How well do first-principles methods describe rock-salt HoN?

### Density
| source | value | notes |
|---|---|---|
| r²SCAN | 10.38 g/cm³ | calculated |
| PBEsol | 10.88 g/cm³ | calculated |
| PBE | 10.25 g/cm³ | calculated |
| lab | 10.26 g/cm³ | NaCl type |
| lab | 10.19 g/cm³ | X-ray density |

### Formation energy
| source | value | notes |
|---|---|---|
| vdW-DF2 | -1.821 eV/atom | calculated |
| HSE06+D3 | -2.036 eV/atom | calculated |
| PBE0 | -1.866 eV/atom | calculated |
| vdW-DF3-opt2 | -1.973 eV/atom | calculated |
| HSE06 | -1.845 eV/atom | calculated |
| revTPSS | -1.829 eV/atom | calculated |
| LDA | -2.091 eV/atom | calculated |
| PBE | -1.719 eV/atom | calculated |
| r2SCAN0 | -2.05 eV/atom | calculated |
| r²SCAN | -2.041 eV/atom | calculated |
| PBEsol | -1.894 eV/atom | calculated |
| BEEF-vdW | -1.7 eV/atom | calculated |
| rVV10 | -1.83 eV/atom | calculated |
| BLYP | -1.725 eV/atom | calculated |
| lab | -356 kJ/mol, or -1.84 eV/atom | formation enthalpy, rock salt |